compound; space group; theory; remark; bulk over shear modulus; longitudinal sound speed [km/s]; transverse sound speed [km/s]; mean sound speed [km/s]; Debye temperature [K]; minimum lattice thermal conductivity [W/(m K)]; expt.
niobium(IV) fluoride (NbF₄); I4/mmm; r2SCAN+rVV10; -; 1.53; 5.09; 3.00; 3.33; 420; 1.1; -
CaNi₆Zn₆; Immm; r2SCAN; metallic, and in good metals electrons carry most of the heat; 2.40; 5.18; 2.68; 3.00; 378; 1.1; -
ZrNi₂Ga₅; I4/mmm; r2SCAN; metallic, and in good metals electrons carry most of the heat; 1.74; 5.29; 3.01; 3.35; 409; 1.1; -
6H-Ba₃ZnSb₂O₉; -; r2SCAN; -; 2.48; 5.16; 2.64; 2.96; 362; 0.98; -
β-RbNdMo₂O₈; -; r2SCAN; -; 2.03; 3.42; 1.87; 2.08; 241; 0.60; -
elemental selenium (Se); C2/m; r2SCAN+rVV10; -; 1.86; 3.05; 1.70; 1.90; 192; 0.41; "Se (amorphous): longitudinal speed of sound = 1.84 km/s (290 K), transverse speed of sound = 0.96 km/s (290 K); Se (hexagonal, P3121): Debye temperature = 150 K (determined at low temperature)"
SrGe(AsO₄)₂; C2/m; r2SCAN; -; 1.45; 5.54; 3.32; 3.67; 464; 1.2; -
Mg₅Pt₄Zn₄; I4/m; r2SCAN; metallic, and in good metals electrons carry most of the heat; 3.56; 3.91; 1.77; 1.99; 232; 0.63; -